formula	symmetry	case	functional	remark	Ni-rich equilibrium activation enthalpy of diffusion via V_Ni, with its most stable site as the zero of energy [eV]	equilibrium activation energy Q for diffusion via Ni vacancies in the Si-rich limit, measured from its lowest-energy site [eV]
cubic trinickel silicide (Ni3Si)	#221	Zn solute, rich limits set by the pure elements or spontaneous vacancies, ignoring other compounds	PBEsol on r²SCAN geometries	the same calculation in r2SCAN missed its lab check; this route is in doubt	3.58	1.94